Crystal; Case; Functional; Remark; Result
ethylenediamine-assisted reaction Si(OH)3-OSiH3 + H2O (aq, Si-O cleavage, SiO2 cluster model); 3 additional explicit water molecules, 1 M etchant, associative mechanism; ωB97M-V/SMD//B3LYP-D4; this method missed its lab check; "relative electronic energy of the pre-reactive complex (separated reactants set to zero) -73.5 kJ mol⁻¹; electronic energy ΔE of transition state 1 (2 hydrogen transfers and Si–O bond formation) referenced to the free reactants -22.7 kJ mol⁻¹; electronic energy of the intermediate (IM, adduct) relative to the separated-reactant asymptote -55.3 kJ mol⁻¹; electronic energy change from the isolated reactants to transition state 2 (Si-O bond dissociation) -35.2 kJ mol⁻¹; ΔE_elec of the product complex vs. separated reactants -61.6 kJ mol⁻¹"
cleavage of the Ga–N bond by HBr in water for the Ga(OH)2(H2O)-NH2 cluster model of GaN; 3 extra explicit H2O, [preassociated etchant] = 1 M, via initial coordination of the entering group to the metal; ωB97M-V/SMD//B3LYP-D4; "this method missed its lab check; includes the metal's uptake of water; the metal may hold too few waters"; "relative electronic energy of the pre-reactive complex (separated reactants set to zero) -82.3 kJ mol⁻¹; electronic energy of the first saddle point (Ga–Br bond formation) measured from the separated reactants -77.9 kJ mol⁻¹; relative electronic energy of the intermediate with the bond uncleaved and a new ligand other than water at the metal center (separated reactants = 0) -90.2 kJ mol⁻¹; electronic energy change from the isolated reactants to transition state 2 (Ga-N bond dissociation) -42.9 kJ mol⁻¹; ΔE_elec of the product complex vs. separated reactants -94.6 kJ mol⁻¹"
reaction Si(SiH3)2F-SiH3 + H2O (Si-Si cleavage, aqueous, Si cluster model); associative route in pure H₂O, 3 explicit waters in addition to the reactants; ωB97M-V/SMD//B3LYP-D4; this method missed its lab check; "relative electronic energy of the pre-reactive complex (separated reactants set to zero) -32.6 kJ mol⁻¹; electronic energy ΔE of transition state 1 (2 hydrogen transfers and Si–O bond formation) referenced to the free reactants 23.3 kJ mol⁻¹; electronic energy of the intermediate (IM, adduct) relative to the separated-reactant asymptote 21.8 kJ mol⁻¹; electronic energy of the second transition state relative to the separated reactants (Si-Si breaks and 2 H transfers) 61.5 kJ/mol; ΔE_elec of the product complex vs. separated reactants -112.0 kJ mol⁻¹"
aqueous cleavage of the Si-Si bond of SiH2(OH)-SiH2CH3 (a cluster model of carbon-doped silicon) by water; direct pathway with no adduct intermediate, in pure water, 3 extra water molecules treated explicitly; ωB97M-V/SMD//B3LYP-D4; this method missed its lab check; "relative electronic energy of the pre-reactive complex (separated reactants set to zero) -30.3 kJ mol⁻¹; electronic energy of the transition state relative to the separated reactants (Si-O forms, Si-Si breaks and 4 H transfers) 88.7 kJ/mol; ΔE_elec of the product complex vs. separated reactants -133.2 kJ mol⁻¹"